According to HSE06, a defect pair of Ti substituting for Hf and Zr substituting for Hf (Ti_Hf–Zr_Hf) in HfO₂ [Pca2₁] (charge +1, spin 1/2, about C1 symmetry, nucleus: Ti with 7 O at 1.88 to 2.27 Å, part of the defect, 2.15 Å from the atom with the most spin) (remark: a lower, rearranged state exists; the electron may be partly the host's own) has a net spin on the atom (in its Voronoi cell) of -0.038 electrons, a net s spin on the atom (in its PAW sphere) of -0.002 electrons, a net p spin on the atom (in its PAW sphere) of -0.003 electrons and a net d spin on the atom (in its PAW sphere) of -0.036 electrons.